DFT results

[transition-state theory on rev-vdW-DF2//r²SCAN+rVV10] Ru (0001), bare, reaction Hf(OtBu)4 → C16H35HfO4* + H* (by C-H scission; Hf(OtBu)4 = tetrakis(tert-butoxo)hafnium) at a full inhibitor layer of acetic acid (bound by AcOH → C2H3O2* + ½ H2; 7.6 per nm²), 1.57 nm² cell, gas at 10 Pa (remark: not checked against measurements; from a constrained structure, not a true saddle; the inhibitors move aside, over an unknown barrier; with estimated vibrations): kB T² d ln k/dT for the reaction from the adsorbed state at 250 °C = 4.71 eV, log k (base 10, k in s⁻¹) for the surface reaction from the adsorbed state at 250 °C = -34.1, log10 of the probability of reaction per gas-surface collision at 250 °C = -49.9
[transition-state theory on rev-vdW-DF2//r²SCAN+rVV10] bare Cu(111), reaction Ru(EtCp)2 → C14H17Ru* + H* (by C-H scission; Ru(EtCp)2 = bis(ethylcyclopentadienyl)ruthenium) at a full inhibitor layer of butylamine (bound by BuNH2 → C4H10N* + ½ H2; 6.1 per nm²), 1.48 nm² cell, gas at 10 Pa (remark: not checked against measurements; a surface atom is drawn up, over an unknown barrier; an inhibitor lifts off the surface, over an unknown barrier; from a constrained structure, not a true saddle; includes a rearrangement of the surface; with estimated vibrations): kB T² d ln k/dT for the reaction from the adsorbed state at 250 °C = 2.76 eV, log k (base 10, k in s⁻¹) for the surface reaction from the adsorbed state at 250 °C = -12.7, log10 of the probability of reaction per gas-surface collision at 250 °C = -28.6
[transition-state theory on HSE06-D3(BJ)//r²SCAN+rVV10] amorphous Si₃N₄ surface with 4.3 NH₂ nm⁻² and 4.3 NH nm⁻², reaction N-H* + RuCp2 → N-Ru(C5H5)* + CpH (RuCp2 = bis(cyclopentadienyl)ruthenium) at a full inhibitor layer of acetylacetone (enol) (bound by Hacac + NH2* → C5H7O2* + NH3; 3.4 per nm²), less one molecule per cell,, 1.16 nm² cell, gas at 10 Pa (remark: not checked against measurements; its edge-sharing tetrahedra may be unusually reactive; one patch of a glass that a learned potential made; the slab has a lower form; with estimated vibrations): kB T² d ln k/dT for the reaction from the adsorbed state at 250 °C = 3.94 eV, log k (base 10, k in s⁻¹) for the surface reaction from the adsorbed state at 250 °C = -26.2, log10 of the back-reaction rate constant in s⁻¹ at 250 °C = 7.5, log10 of the probability of reaction per gas-surface collision at 250 °C = -36.5
[transition-state theory on r²SCAN+rVV10] bare W(110), reaction [C6H4N3]H* + HfCp(NMe2)3 → [C6H4N3]Hf(C5H5)(NMe2)2* + HNMe2 (HfCp(NMe2)3 = (cyclopentadienyl)tris(dimethylamido)hafnium) at a full inhibitor layer of benzotriazole (bound by benzotriazole → C6H5N3*; 2.0 per nm²), 1.48 nm² cell, gas at 10 Pa (remark: not checked against measurements; a spectator ligand has slipped on or left its metal; from a constrained structure, not a true saddle; with estimated vibrations): kB T² d ln k/dT for the reaction from the adsorbed state at 250 °C = 0.98 eV, log₁₀ of the Arrhenius prefactor for the surface reaction starting from the adsorbed state, in s⁻¹, at 250 °C = 8.2, log k (base 10, k in s⁻¹) for the surface reaction from the adsorbed state at 250 °C = -1.3, log10 of the probability of reaction per gas-surface collision at 250 °C = -9.4